Crystal & Case & Method & Remark & Result \\
\hline
the reaction Ta(NH2)F3* + H* → Ta(NH2)F2* + HF* on N-terminated ε-TaN(10-11) & - & harmonic transition-state theory on r2SCAN+rVV10//rev-vdW-DF2 & the same calculation in rev-vdW-DF2 missed its lab check on barriers; freeing the products takes more than this barrier; a reactant or product has no intact minimum & log10 of the forward rate constant in s⁻¹ (200 °C, per site at unit coverages) -19.0; log10 of the forward rate constant in s⁻¹ (300 °C, per site at unit coverages) -13.3; log10 of the forward rate constant in s⁻¹ (400 °C, per site at unit coverages) -9.3 \\
reaction Al(Me-amd)(CH3)2* → Al(CH3)2* + Me-amd* on Ru(0001) & Me-amd: N,N'-dimethylacetamidinate & harmonic transition-state theory on r2SCAN+rVV10//rev-vdW-DF2 & the same calculation in rev-vdW-DF2 missed its lab check on barriers; a bond is so stretched that an adsorbate may be little more than its pieces & log10 of the forward rate constant in s⁻¹ (200 °C) 9.0; log10 of the forward rate constant in s⁻¹ (300 °C) 9.9; log10 of the forward rate constant in s⁻¹ (400 °C) 10.5 \\
the reaction Mo(PhEt)2* → Mo(PhEt)* + PhEt* on Mo(321) & PhEt: ethylbenzene & harmonic transition-state theory on r2SCAN+rVV10//rev-vdW-DF2 & the same calculation in rev-vdW-DF2 missed its lab check on barriers; the barrier may be too low, as DFT didn't follow the whole path & log10 of the forward rate constant in s⁻¹ (200 °C) 8.8; log10 of the forward rate constant in s⁻¹ (300 °C) 9.6; log10 of the forward rate constant in s⁻¹ (400 °C) 10.1; log10 of the backward rate constant in s⁻¹ (300 °C, per site at unit coverages) 4.7; log10 of the reaction probability per collision from the gas (300 °C) 0.0 \\
H–N bond scission of NH* to H* + N* over Rh(211) & - & harmonic transition-state theory on rev-vdW-DF2 & this method missed its lab check on barriers & log10 of the forward rate constant in s⁻¹ (200 °C) 3.4; log10 of the forward rate constant in s⁻¹ (300 °C) 5.1; log10 of the forward rate constant in s⁻¹ (400 °C) 6.4; log10 of the backward rate constant in s⁻¹ (300 °C, per site at unit coverages) 2.9 \\